{"formula": "BaIrZnGa₂", "sg": "P4/mmm", "xc": "r²SCAN", "nearest-neighbour Ir–Ga distance [Å]": 2.41, "nearest-neighbour Ir–Zn distance [Å]": 2.46, "nearest-neighbour Ba–Zn distance [Å]": 3.40}
{"formula": "Ir₅CuGa₄", "sg": "P4/mmm", "xc": "r²SCAN", "nearest-neighbour Ir–Ga distance [Å]": 2.54, "nearest-neighbour Ir–Cu distance [Å]": 2.61}
{"formula": "C14H8CuN4S2", "sg": "C2/c", "xc": "r²SCAN+rVV10", "nearest-neighbour C–H distance [Å]": 1.08, "nearest-neighbour C–N distance [Å]": 1.18, "nearest-neighbour C–C distance [Å]": 1.36, "nearest-neighbour C–S distance [Å]": 1.62, "nearest-neighbour Cu–N distance [Å]": 1.93}
{"formula": "AmMoO4Br", "sg": "P-1", "xc": "r²SCAN", "nearest-neighbour Mo–O distance [Å]": 1.75, "nearest-neighbour Am–O distance [Å]": 2.34, "nearest-neighbour Am–Br distance [Å]": 2.94}
{"formula": "YAu2Sb", "sg": "I4/mmm", "xc": "r²SCAN", "nearest-neighbour Au–Sb distance [Å]": 3.13, "nearest-neighbour Y–Au distance [Å]": 3.13}
{"formula": "Ir₂TaGa", "sg": "I4/mmm", "xc": "r²SCAN", "nearest-neighbour Ir–Ga distance [Å]": 2.73, "nearest-neighbour Ir–Ta distance [Å]": 2.73}
{"formula": "Rb₃ICl₂", "sg": "P3̄m1", "xc": "r²SCAN+rVV10", "nearest-neighbour Rb–Cl distance [Å]": 3.30, "nearest-neighbour Rb–I distance [Å]": 3.59}
{"formula": "NiAuSe₂", "sg": "P6₃/mmc", "xc": "r²SCAN", "nearest-neighbour Au–Se distance [Å]": 2.42, "nearest-neighbour Ni–Se distance [Å]": 2.42}